First-principles data

We ran r2SCAN meta-GGA on La₂EuH₈ (Immm) and found that its energy of formation is -0.69 eV per atom.
We ran r2SCAN meta-GGA on ScRhIrSn (I-4m2) and found that its energy of formation is -0.85 eV per atom.
We ran r2SCAN meta-GGA on Fe₃Ir₄ (I4/mmm) and found that its energy of formation is -0.04 eV per atom.
When NiScIO₆ (P3̄1c) is calculated with r2SCAN meta-GGA, the energy of formation is -1.41 eV per atom.
We ran r2SCAN meta-GGA on CaAl₂SiO₆ (C2/c) and found that its energy of formation is -3.24 eV per atom. When it is measured, the formation enthalpy is -3296.6 kJ/mol (Ca-Tschermak, 298 K, calorimetry).
We ran r2SCAN meta-GGA on FeNi₂GaN (P4/mmm) and found that its energy of formation is -0.18 eV per atom.
When Zr₆RhAs₂ (P6̄2m) is calculated with r2SCAN meta-GGA, the energy of formation is -0.89 eV per atom.
We ran r2SCAN meta-GGA on Pd₁₃Ge₂ (P1̄) and found that its energy of formation is -0.22 eV per atom.
We ran r2SCAN meta-GGA on NiCu₅Zn₂ (P4/mmm) and found that its energy of formation is -0.08 eV per atom.
When La₃Rh₂Ga₉ (Immm) is calculated with r2SCAN meta-GGA, the energy of formation is -0.72 eV per atom.
When RbPb₂MoF₈ (P2/m) is calculated with r2SCAN+U, the energy of formation is -2.70 eV per atom.
When BaAu6Ga (R-3m) is calculated with r2SCAN meta-GGA, the energy of formation is -0.39 eV per atom.
When K2NpSnSe4 (P2/m) is calculated with r2SCAN+rVV10, the energy of formation is -1.34 eV per atom.
We ran r2SCAN meta-GGA on Li₃RuCl₈ (C222) and found that its energy of formation is -1.31 eV per atom.
When Rb₂ZrF₆ (P3̄m1) is calculated with r2SCAN meta-GGA, the energy of formation is -3.68 eV per atom.
When SrSnTe₂ (P2₁/c) is calculated with r2SCAN+rVV10, the energy of formation is -1.14 eV per atom.
When Cu₂C₃N₃H₃I₂ (Cmc2₁) is calculated with r2SCAN meta-GGA, the energy of formation is -0.03 eV per atom.
We ran r2SCAN meta-GGA on double perovskite Sr₂LuReO₆ and found that its energy of formation is -2.92 eV per atom.
We ran r2SCAN+rVV10 on K2MgZr2Se6 (C2/m) and found that its energy of formation is -1.59 eV per atom.
When Au₄SnGe₂ (C2/m) is calculated with r2SCAN meta-GGA, the energy of formation is 0.06 eV per atom.
When Ba2GaGeAs (Pmmn) is calculated with r2SCAN+rVV10, the energy of formation is -0.91 eV per atom.
When Rb₂KHg₂F₇ (I4/mmm) is calculated with r2SCAN meta-GGA, the energy of formation is -2.27 eV per atom.
When C6H6O7 (P212121) is calculated with r2SCAN+rVV10, the energy of formation is -0.79 eV per atom.
When SrZnSbI (R-3m) is calculated with r2SCAN+rVV10, the energy of formation is -1.08 eV per atom.